DFT results

methylated amorphous SiO2 with 2.8 Si-CH3/nm² and 1.4 OH/nm² (model of SiOCH), (1,3-cyclohexadiene)(p-cymene)ruthenium adsorbed, 1.45 nm² cell | transition-state theory on ωB97M-V//r²SCAN+rVV10 (remark: not checked against measurements; one patch of a glass that a learned potential made; the slab may have a lower form) | Arrhenius activation energy of molecular desorption (250 °C): 0.96 eV | log10 of the rate constant of molecular desorption in s⁻¹ (150 °C): 7.6 | log10 of the rate constant of molecular desorption in s⁻¹ (250 °C): 9.8 | log10 of the rate constant of molecular desorption in s⁻¹ (350 °C): 11.3 | log10 of the rate constant of molecular desorption in s⁻¹ (450 °C): 12.3
amorphous Si3N4, surface groups: 4.3 NH2/nm² + 4.3 NH/nm², MoCl5 adsorbed on a full inhibitor layer of acetylacetone (enol) (bound by Hacac + NH2* → C5H7O2* + NH3; 3.4 per nm²), less one molecule per cell,, 1.16 nm² cell | transition-state theory on r²SCAN+rVV10 (remark: not checked against measurements; one patch of a glass that a learned potential made; the slab has a lower form; with estimated vibrations) | Arrhenius activation energy of molecular desorption (400 °C): 1.46 eV | log10 of the prefactor of molecular desorption in s⁻¹ (400 °C): 19.1 | log10 of the rate constant of molecular desorption in s⁻¹ (250 °C): 4.9 | log10 of the rate constant of molecular desorption in s⁻¹ (400 °C): 8.1 | log10 of the rate constant of molecular desorption in s⁻¹ (550 °C): 10.1